Calculated properties

corundum-type Mg4O9Ta2 (-1% biaxial strain in the (11-20) plane) was studied in PBEsol, where its out-of-plane strain ε_⊥ for the (11-20) orientation equals 0.733 %.

Within r2SCAN, NiAs-type AlP (space group P63/mmc) (-2.25% biaxial strain in the (11-20) plane) is found to have an out-of-plane strain ε_⊥ for the (11-20) orientation of 1.680 %.